Computed values

PBEsol+DMFT run on WTiRu6 in P-6m2 finished: largest local d moment surviving at long times in the paramagnet = 0.136 μB, maximum instantaneous local moment of a d shell = 1.570 μB, m*/m_band = 1.172
r2SCAN run on LiAg2Ga3O6 in #12 (remark: doubtful: the cell and its end members may not have kept one structure) finished: mixing enthalpy with respect to R-3m AgGaO2 and R-3m LiGaO2 = 86.14 meV atom⁻¹